Computed values

optB86b-vdW gives a bilayer of BiTeI (Te-Bi-I from the bottom) in AbC CaB stacking (site letters run upward through the stack, cations lowercase and anions uppercase) (remark: not checked against measurements; sensitive to the choice of valence shells) an energy relative to AbC AbC stacking of 99.31 meV per unit cell and an interlayer spacing between the facing atomic planes of 3.970 Å.
DFT-LDA gives a parallel bilayer of CdI2-type ZnBr2 in AbC CaB stacking (site letters run upward through the stack, cations lowercase and anions uppercase) (remark: not checked against measurements) an energy relative to AbC AbC stacking of 42.94 meV per unit cell and an interlayer spacing between the facing atomic planes of 3.751 Å.
HSE06-D3(BJ) on r2SCAN+rVV10 geometries gives a bilayer of ZrSSe (Se-Zr-S from the bottom) on ZrSSe (S-Zr-Se from the bottom) in AbC BcA stacking (site letters run upward through the stack, cations lowercase and anions uppercase) (remark: not checked against measurements; sensitive to the layer spacing, which this method didn't relax) an energy relative to AbC AbC stacking of 44.07 meV per unit cell.
rev-vdW-DF2 gives AbC/BcA-stacked ZrSSe over ZrS$_2$ (Se, Zr and S planes from the bottom up) (stacking listed bottom to top, anions in uppercase, layers strained to a common in-plane lattice constant) (remark: not checked against measurements; sensitive to the choice of valence shells) an energy relative to AbC AbC stacking of 31.87 meV per unit cell and an interlayer spacing between the facing atomic planes of 3.112 Å.